Simulation summary

PET-OMat-S (machine-learned potential) gives a (11-20)-oriented rhombohedral Co3 Fe2 Ni2 surface in R3m (6.2 Å film) a surface energy γ of 2.42 J/m2.
PBEsol predicts that a neutral Au monovacancy (VAu) in tetragonal Au2 Ba1 O2 in I41/amd (30-atom cell, from the pure elements) has a formation enthalpy of 0.52 eV.
r2SCAN+SOC gives monoclinic Nb1 Se5 Te1 Ti2 in Cm (remark: doubtful: it includes the strain energy of another functional's geometry) an E_f of -1.09 eV/atom.
HSE06 gives trigonal Cu5 Ni1 Ru2 in P3m1 a calculated bandgap energy of 0.00 eV.
PBEsol+DMFT predicts that cubic Cl6 Cs2 K1 V1 in Fm-3m has a maximum PM-phase persistent d-shell moment of 2.010 Bohr magnetons and a largest instantaneous d-shell moment m_inst of 2.230 Bohr magnetons.
HSE06 predicts that Mg3RuPd2InGe2 in Amm2 has an E_f of -0.52 eV/atom.
LDA gives a (10-10)-oriented hexagonal Co1 Ge1 Mn1 surface in P63/mmc (3.5 Å film) a work function of 4.99 eV.
r2SCAN predicts that a neutral O monovacancy (VO) (next to 1 W) in trigonal Ba3 O9 Sc2 W1 in P-3m1 (30-atom cell) (remark: doubtful) has a max. atomic spin moment m_s of 0.225 Bohr magnetons.
Hartree-Fock gives monoclinic Hg1 In3 P3 S3 Zn2 in Cm (remark: doubtful: it includes the strain energy of another functional's geometry) a ΔE_mix vs. R3m HgInPS and R3m ZnInPS of -3.179 meV per atom.
r2SCAN predicts that substitutional Y on the La site (YLa) in tetragonal Al6 Ir1 La1 in P4/mmm (1 in 4) has a density of states N(E) averaged over approximately E_F ± 0.4 eV of 0.303 states/eV per atom.
rVV10 gives Mn2CoS2O4 in Cm a density of states N(E) averaged over approximately E_F ± 0.4 eV of 0.433 states/eV per atom, a spin polarization near the Fermi level of 58.52 % and a max. atomic spin moment m_s of 2.599 Bohr magnetons.
HSEsol predicts that a neutral Se-on-S antisite (SeS) (site 1 of 3) in triclinic Hf4 S3 Se3 Te2 in P1 (24-atom cell) has a density of states N(E) averaged over approximately E_F ± 0.4 eV of 0.113 states/eV per atom.
r2SCAN gives a (110)-oriented tetragonal Ag4 Al1 Sc5 surface in P4/mmm (9.6 Å film) a calculated bandgap energy of 0.00 eV.
vdW-DF2 predicts that Se substituting for Cu (site 1 of 2) in Cu3AsS4 in I-42m (1 in 12) (remark: doubtful: it includes the strain energy of another functional's geometry) has an energy of substitution of 1.54 eV.
r2SCAN predicts that a (100)-oriented orthorhombic As3 Ga2 In3 Sb2 surface in Imm2 (4.3 Å film) has a surface energy γ of 0.42 J/m2.
r2SCAN gives Ni substituting for Al (11-fold site) in ZrPdAl5 in P4/mmm (1 in 20) an energy of substitution of -0.45 eV.
r2SCAN gives orthorhombic Ba3 Bi2 Li1 Na2 Sb1 in Amm2 a shear modulus (VRH average) of 17.86 GPa, a VRH Young's modulus of 43.87 GPa, a highest Γ-point phonon frequency of the simulation cell of 226.1 1/cm, a ΔE_mix vs. P-62m Na3Ba3SbBi2 and P-62m Li3Ba3SbBi2 of -1.006 meV per atom, a ν_VRH of 0.229 and a polycrystalline longitudinal sound velocity of 3.131 km s⁻¹.
PET-OMat-S (machine-learned potential) gives substitutional Sb on the N site (SbN) in baddeleyite-type TaNO (1 in 16) an energy of substitution of 8.89 eV.
rVV10 predicts that a two-dimensional crystal of tetragonal I1 Np1 O1 in P4/nmm (3 layers) has a ⟨d_NN⟩ of 2.703 Å, a thickness t measured between outermost atomic centres of 24.28 Å and an average interlayer spacing of 9.102 Å.
WC gives a (11-20)-oriented rhombohedral Mg2 S4 Te1 Zn3 surface in R3m (7.9 Å film) an E_vac − E_VBM of 5.65 eV.
PET-OMAD-S (machine-learned potential) gives tetragonal Si4 Ti1 Zr5 in P4/m a transverse sound velocity v_t of the polycrystalline aggregate of 3.505 km s⁻¹ and a Debye characteristic temperature from elastic data of 444.5 K.
PBEsol gives a neutral Al vacancy in Cu2InAlO4 in C2/m (32-atom cell) a net spin magnetisation per cell of 3 Bohr magnetons and a max. atomic spin moment m_s of 0.257 Bohr magnetons.
HSE06@PBE gives a (001)-oriented monoclinic AlNbO4 surface (18.5 Å film) an E_vac − E_VBM of 8.13 eV.
PBEsol gives a neutral La monovacancy (VLa) in hexagonal As1 La2 Sb1 in P63/mmc (32-atom cell, from the pure elements) a formation enthalpy of 5.43 eV.